Calculated properties

We ran rSCAN on CsKCd$_{2}$As$_{2}$ (cesium potassium cadmium arsenide) (No. 156) (on the lattice of CsKPb2As2) and found that its calculated VBM–CBM gap is 0.0 eV.